Computed values

a bilayer of WSSe (Se-W-S from the bottom) on MoSSe (Se-Mo-S from the bottom) in AbA BaB stacking, sites lettered from the bottom, anions in capitals, strained to a common lattice / optB86b-vdW (remark: not checked against measurements) / electrostatic potential difference (vacuum above minus vacuum below) -1345.1 mV / in-plane rigid-layer mode frequency 18.2 1/cm / rigid-layer compressional mode frequency 31.4 1/cm
Si₀.₅Ge₀.₅(100)(2×1) surface with one hydrogen atom bonded to each end of every dimer, Zr atom (in C6H18N3Zr; bonded to 3 N, and to Si of the surface) of the adsorbed product of the step Si-H* + Zr(NMe2)4 → Si-Zr(NMe2)3* + HNMe2, surface concentration Γ = 0.82 nm⁻² / HSE06 ΔSCF on r2SCAN+rVV10 geometries (remark: not checked against measurements; one random arrangement of the alloy; the product may have lower forms; less sure for a transition metal in a compound) / core-level Zr 3d5/2 binding-energy shift (relative to Zr bonded to 4 N in gaseous Zr(NMe2)4) -0.24 eV
clean amorphous InGaZnO₄, Ga atom (in C2H6Ga; bonded to 2 C, and to 2 O of the surface) of reacted GaMe3 (split into C2H6Ga (on O) and CH3 (on Ga)), surface concentration Γ = 0.86 nm⁻² / PBEsol ΔSCF on r2SCAN+rVV10 geometries (remark: its lab check passed, but had no case like this; one small patch, and a learned potential made the glass; other products may be lower) / EB(Ga 2p3/2) − EB(substrate Ga 2p3/2) 0.04 eV
the gas-phase reaction LaCp2(iPr) → LaCp2 + iPr / ωB97M(2)//PBE0-D3(BJ) (remark: not checked against measurements) / bond strength as the dissociation enthalpy at T = 298 K 240.6 kJ/mol